First-principles data

Nb3CN2 (P6322) by SCAN (remark: doubtful: it includes the strain energy of another functional's geometry) => formation energy referenced to the P63/mmc phases of NbN and NbC -13.70 meV per atom
Nb8CN7 (P-3m1, No. 164) by PBEsol (remark: doubtful: it includes the strain energy of another functional's geometry) => formation energy referenced to the P63/mmc phases of NbN and NbC -14.88 meV per atom